A C atom (in C11H24N3Zr; bonded to H, 2 C and Zr; one of 5 alike) of reacted ZrCp(NMe2)3 (turned into C11H24N3Zr (with H from the slab, on O)) on amorphous SiO2 with 4.1 OH per nm² (coverage 0.69 per nm²) was studied in r2SCAN+rVV10 (remark: one small patch, and a learned potential made the glass; the surface is metastable, as it has a lower form; other products may be lower), where its bond distance R(C–H) equals 1.08 Å, its bond length d(C-C) equals 1.41 Å, its bond distance R(C–Zr) equals 2.55 Å and its height h above the top non-H atom of the adsorbate-free slab equals 4.2 Å. The ligand transfer F* + SiCl2(CH3)2 → Cl* + SiFCl(CH3)2, which hands Cl to a top Zr atom (originally bonded to 6 F) on β-ZrF4(100) (1.54 nm² cell) was studied in r2SCAN+rVV10 (remark: not checked against measurements), where its adsorption energy before reaction (negative if bound) equals -0.89 eV, its ΔE_rxn (separated reactants → separated products) equals -0.22 eV, its final-state energy before desorption, relative to the separated reactants equals -0.91 eV and its E_des of the gaseous product equals 0.69 eV. Within r2SCAN+rVV10, the band of the Si-H stretch of SiH bonded to three Si (3 modes per cell) at the reacting site after the step N-H* + HfCl4 → N-HfCl3* + HCl on Si(100)-(2×1) surface made up of H–Si–Si–NH2 dimers with all NH2 groups on one side of the row (cell area 1.2 nm²) (remark: the product may have lower forms) is found to have a minimum harmonic wavenumber among the band's modes of 2165 cm^-1 and a max. harmonic freq. in the band of 2184 cm^-1. The reaction RuO4 → Ru* + O* + O* + O* + O* (in which further bonds part too) on bare TiSi2 (C54) (001) (1.57 nm² supercell) was studied in r2SCAN+rVV10 (remark: other bonds change too; the slab has a lower form), where its Ru–O separation at the saddle point for the bond that breaks equals 2.40 Å, its lower bound on the magnitude of the imaginary vibrational frequency at the transition state equals 202 cm^-1 and its ΔZPE‡ relative to the separated reactants equals 0.07 eV.